formula, space group, system, theory, remark, result, measured
Sr4BiBr5, C2/m, "(010) surface, 9.2 Å film", HISS+SOC, -, computed minimum direct band gap 1.227 eV, -
PbSnS3 (lead tin sulfide), Pnma, "(010) surface plane, film thickness 3.9 Å", HISS, -, computed minimum direct band gap 3.587 eV, "bulk PbSnS3 (orthorhombic, Pnma): band gap = 1.05 eV"
CuGeNO, Pmc21, -, r2SCAN, -, computed minimum direct band gap 1.714 eV, -
KNa2P, -, "(110) film, about 8 Å thick (on the ordered crystal's own axes)", TASK, -, computed minimum direct band gap 1.703 eV, -
Mo2SSeTe2, Cm, -, HSE06+D3, -, computed minimum direct band gap 1.592 eV, -
CuScSSe, C2/m, -, HISS, -, computed minimum direct band gap 2.280 eV; harmonic mean of the directional hole effective masses 0.371 m₀, -
Cd2HgTe3 (cadmium mercury telluride), -, "(100) film, thickness ≈ 14 Å, indexed as {11-20} in the underlying hexagonal cell, S substituted for the outermost Te", HLE16, -, computed minimum direct band gap 1.513 eV, -
(100) Al2GaPSb2 surface, Imm2, film thickness 6.3 Å, PBEsol, doubtful: the gap is so narrow that the bands may be crossed or inverted, computed minimum direct band gap 0.392 eV, -